When tetragonal YC2 (I4/mmm) (r2SCAN structure) is calculated with r²SCAN + SOC, the ρ₀λ product along a (constant mean free path approximation) is 12.6 ×10⁻¹⁶ Ω m², the resistivity–mean free path product for transport along c, constant-λ approximation is 8.14 ×10⁻¹⁶ Ω m² and the resistivity scaling figure of merit ρλ (constant-λ approximation, from orientation-averaged σ) is 10.6 ×10⁻¹⁶ Ω m². We ran HSE06 hybrid DFT on N on O's site next to N on O's site in monoclinic HfO2 (P21/c) (charge +2, spin 1, on the O site with 3 Hf at a mean 2.08 Å and the O site with 3 Hf at a mean 2.08 Å, about C1 symmetry, nucleus: O with 4 Hf at 2.15 to 2.25 Å, 2.84 Å from the atom with the most spin) and found that its ¹⁷O isotropic hyperfine coupling constant is -2.20 MHz, its oxygen-17 anisotropic hyperfine constant b, defined by A∥ = a + 2b is -1.77 MHz, its net spin within the atom's Voronoi cell is 0.023 electrons, its s-orbital spin population in the atom's PAW sphere is 0.001 electrons and its p-orbital spin population in the atom's PAW sphere is 0.015 electrons. When a surface Ru atom (bonded to H and 9 Ru; 1.2 Å below the adsorbate-free surface's top heavy atom; one of 2 alike) beside intact adsorbed SiMe3(NEt2) on Ru(0001) with one hcp-bound O atom per four top-layer Ru atoms (2×2 periodicity) (adsorption density 0.99 nm⁻²) is calculated with PBEsol ΔSCF on r²SCAN+rVV10 geometries (remark: its lab check passed, but had no case like this), the Ru 3d5/2 core-electron binding energy (CEBE) from EF on a scale anchored to one measured line is 279.60 eV and the ΔEB(Ru 3d5/2) relative to the substrate line is -0.39 eV. When HCl/H:4H-SiC(0001̄), with each top-layer C bonded to a single H (molecular adsorption, coverage 1.02 nm⁻²) is calculated with r²SCAN+rVV10 (remark: not checked against measurements), the E_ads (negative for stable adsorption) is -0.17 eV. When a single W adatom on free-standing monolayer h-BN with one B monovacancy under 6% biaxial tensile strain is calculated with r²SCAN+rVV10 (remark: this method missed its lab check), the Eb at the lowest-energy site, relative to the free atom (positive = bound) is 10.92 eV, the energy of the transition state for crossing the sheet, with the free atom as zero is -10.58 eV, the energy change on moving one W atom from the bulk to its most stable site is -2.56 eV, the transition-state energy for passing through the sheet, relative to bulk W is -2.22 eV, the energy change from an adatom on the pristine sheet to the most stable site is -10.44 eV and the energy at the through-sheet saddle point with respect to an adatom on the defect-free sheet is -10.10 eV. We ran r2SCAN meta-GGA on a Zn atom (neighbours O at 1.97, 2.02 and 2.03 Å; nearest metal Zn at 2.79 Å; 1.73 Å from the defect) with the most spin in its sphere at an O vacancy (charge +1; the missing O was bonded to 1 In and 2 Zn; nearest metals Zn at 1.7 Å, Zn at 2.0 Å, In at 2.4 Å, In at 3.4 Å and Zn at 3.6 Å) in amorphous In-Zn oxide (In:Zn = 1:1) (remark: a learned potential made the glass; the structure isn't a minimum in HSE06; it may ionize in a larger cell; this form is never the stable one in HSE06) and found that its s-orbital spin population in the atom's PAW sphere is 0.083 electrons, its p-orbital spin population in the atom's PAW sphere is 0.063 electrons and its net spin of d character in the atom's projector augmented-wave sphere is -0.005 electrons. We ran r2SCAN meta-GGA on the Mn_Cu-H_i pair in Cu (copper) (Fm3̄m, cubic) (supercell of 108 sites, pair distance 1.93 Å, 4 shared host neighbours, H with 5 neighbouring Cu) and found that its magnetic moment on the Mn atom is 3.87 μB and its magnetic moment on the H atom is 0.01 μB. When a freestanding [110]-oriented nanowire, 1.01 nm in diameter, of CoSi₂ (cobalt disilicide) (Fm3̄m, cubic) (24 atoms/cell, cell formula Co₈Si₁₆) is calculated with r2SCAN meta-GGA (remark: magnetic here, unlike the bulk, perhaps spuriously), the average relaxation-induced bond strain with respect to the ideal as-cut geometry is -1.4 % and the maximum internuclear distance across the wire is 9.2 Å. We ran r2SCAN meta-GGA on the polar Pca2₁ phase of ZrO₂ with 6.25 cat.% Ce ((111) film with εxx = εyy = -2% in the film plane, one Zr₃₀Ce₂O₆₄ SQS supercell, homogeneous reversal via space group Pbcm, O atoms traversing the cation planes) (remark: not checked against measurements) and found that its energy barrier to polarisation reversal, ΔEb is 128.7 meV per formula unit, its energy of the switched state referenced to the as-built state, dopants staying on the same sites is 5.3 meV per formula unit and its half the switched polarization along c is 67.6 μC/cm². We ran B2GP-PLYP-D3(BJ)//ωB97X-D3(BJ) on gaseous MoCpBr2 (name: dibromo(cyclopentadienyl)molybdenum) (remark: not checked against measurements) and found that its ionization energy without geometry relaxation is 7.28 eV, its adiabatic ionisation potential (AIP) is 7.03 eV, its EA (vertical) is 1.66 eV, its adiabatic electron affinity (EA_a) is 1.87 eV and its negative-ion vertical detachment energy is 2.03 eV. When a single I-for-Mo substitution 3.1 Å under the terminating Si plane of tetragonal MoSi₂(112) is calculated with BEEF-vdW on rescaled rev-vdW-DF2 geometries (remark: the same calculation in rev-vdW-DF2 missed its lab check on pure metals; metastable, as a structure with a displaced host atom lies over 1 eV lower; reference state: metastable, as a structure with a displaced host atom lies lower), the E_seg (vs. equivalent site 5.0 Å deep, negative when this site is preferred) is -0.94 eV. We ran PBEsol on rescaled r²SCAN geometries on an extra H atom in amorphous Ta36Si14N50 (in one cell, at the most stable site, with nearby atoms Ta 1.85, Ta 1.86, N 2.39 Å away, without zero-point energy) (remark: not checked against measurements; a learned potential made the glass) and found that its absorption energy per atom at the most stable site relative to H₂ gas is -0.80 eV. We ran r²SCAN ΔSCF on HSE06 geometries on an Al atom (bonded to 4 O at 1.75 to 1.77 Å; 1.9 Å into the amorphous Al2O3 from the interface) in a stack of Al₂O₃/In-terminated InAs(001) (remark: atoms' shifts narrowly missed their lab check; one small model of the interface; the frozen core made Al's shifts 12% off in test molecules) and found that its Al 2p XPS peak shift towards higher binding energy from the average position inside the amorphous Al₂O₃ is -0.75 eV. We ran r2SCAN meta-GGA on a Ga atom (bonded to 5 O; 3.42 Å from the defect) at an O vacancy holding one H (charge -1; as H on metal; the missing O was bonded to 1 In, 1 Ga and 2 Zn; nearest metals Zn at 1.4 Å, Ga at 1.6 Å, Zn at 2.3 Å, In at 2.4 Å and Ga at 3.4 Å) in amorphous phase of In-Ga-Zn-O with 1:3:2 cation stoichiometry (remark: not checked against measurements; a learned potential made the glass; it may ionize in a larger cell; metals trap two of the electrons, and in HSE06 such forms are almost never as stable as charge +1; without the cell's charged background, about 0.2 eV higher per unit of positive charge; with the core hole its sign may differ) and found that its ΔEB(Ga 1s, initial state) with respect to the pristine-film Ga average is -0.02 eV and its Ga 1s binding energy shift in the initial-state approximation, relative to the same atom without the defect is -0.21 eV. When homolytic cleavage of the W–O bond in gaseous WO is calculated with PBE0-D3(BJ)//ωB97X-D3(BJ) (remark: not checked against measurements; includes a large, rough spin-orbit shift; a ground state's spin is unsure), the bond cleavage energy at 0 K is 6.81 eV. When single Au atom on free-standing ML 1H-MoSe₂ with a pair of nearest-neighbour vacant Se columns is calculated with r²SCAN+rVV10 (remark: this method missed its lab check), the Eb at the lowest-energy site, relative to the free atom (positive = bound) is 3.37 eV, the energy of the transition state for crossing the sheet, with the free atom as zero is -1.03 eV, the energy change on moving one Au atom from the bulk to its most stable site is 0.45 eV, the transition-state energy for passing through the sheet, relative to bulk Au is 2.78 eV, the energy change from an adatom on the pristine sheet to the most stable site is -2.33 eV and the energy at the through-sheet saddle point with respect to an adatom on the defect-free sheet is 0.00 eV. When the polar Pca2₁ phase of Hf₀.₅Zr₀.₅O₂ with 6.25 cat.% Ce (single-domain (001) epitaxial film at -1% in-plane biaxial strain, single Hf₁₅Zr₁₅Ce₂O₆₄ SQS, 1 ∥ long axis, 3 ∥ polarization defined relative to the fluorite phase) is calculated with DFT (PBEsol) (remark: not checked against measurements), the elastic stiffness constant C11 is 400 GPa, the elastic stiffness constant C22 is 386 GPa, the elastic stiffness constant C33 is 387 GPa, the elastic stiffness constant C23 is 140 GPa, the elastic stiffness constant C13 is 131 GPa and the elastic stiffness constant C12 is 173 GPa. When the Mg_Si–O_N pair in beta-silicon nitride (P6₃/m, hexagonal) (charge 0, spin 1/2, on the N site with 3 Si at a mean 1.74 Å, about C1 symmetry, nucleus: N with 3 Si at 1.74 to 1.76 Å, 2.79 Å from the atom with the most spin) is calculated with r²SCAN on HSE06 geometries, the quadrupolar coupling constant CQ for nitrogen-14 is -1.49 MHz and the net spin within the atom's Voronoi cell is 0.086 electrons. When a two-atom system of uncharged Lu and Ir in free space (collision treated classically, repulsive wall only, lowest state found, as a function of relative translational energy) is calculated with scalar-relativistic MP2 (remark: not checked against measurements; less sure, as one determinant describes the pair poorly; far from CCSD(T), as second order isn't enough), the σMT(E = 100 eV) is 4.97 Å² and the σMT(E = 300 eV) is 3.44 Å². We ran r2SCAN meta-GGA on non-polar orthorhombic (Pbcn) HfO2 with Y on 6.25% of the cation sites, compensating vacancies on 1.56% of the O sites and uncompensated vacancies on 3.12% of the O sites (σ = 0, single SQS configuration, Hf₃₀Y₂O₆₁) (remark: not checked against measurements; an electronic state is unsure) and found that its shortest pseudocubic lattice parameter is 4.938 Å, its intermediate-length cell edge in the pseudocubic setting is 5.225 Å and its longest pseudocubic axis is 5.711 Å. We ran HSE06 hybrid DFT on W_Ga in monoclinic gallium(III) oxide (lowest-energy configuration for each charge state) (remark: not checked against measurements) and found that its (3+/2+) thermodynamic transition level above the valence band edge is 1.96 eV, its pressure coefficient of the (+3/+2) charge transition level with respect to the valence band edge is -12 meV/GPa and its pressure coefficient of the energy separation from the (+3/+2) level up to the CBM is 58 meV/GPa. When the reaction CHC(C)O* → CCO* + CH* on Mo(110) is calculated with optB88-vdW//rev-vdW-DF2 (remark: the same calculation in rev-vdW-DF2 missed its lab check), the reaction barrier measured from the adsorbed reactant is 0.52 eV. When Te_P at the (111) CTB in GaP (gallium phosphide) (F4̄3m, cubic) (rotation twin, charge state +1, relative to the same bulk site on the lower-energy side of the polar boundary) is calculated with HSE06 on r²SCAN geometries (VASP) (remark: not checked against measurements; uncertain by about 0.005 eV from the potential step across the fault), the E_seg (hexagonal stacking, 1.2 Å from the fault midplane toward the cation face) is -0.033 eV and the E_site (cubic stacking, 2.0 Å from the fault midplane toward the anion face) is -0.008 eV. When gaseous RuCl2 is calculated with ωB97M(2)//PBE0-D3(BJ) (remark: spin-orbit coupling is treated only roughly), the energy of the broken-symmetry triplet relative to the quintet is 81.5 kJ/mol.